Computed values

cinnabar (HgS) (P3221) / HSE06+D3 / ΔH_f: -0.25 eV per atom; vs experimental value: formation enthalpy = -58.2 kJ/mol (α (cinnabar), 298 K)
tetragonal B2 Rh1 Ti2 (No. 127) / DFT (r2SCAN) / ΔH_f: -0.94 eV per atom
monoclinic Cs1 Ge1 La1 Te4 (No. 4) / r2SCAN+rVV10 / ΔH_f: -1.06 eV per atom
orthorhombic In3 Li1 Mg2 (No. 51) / DFT-PBEsol / ΔH_f: -0.16 eV per atom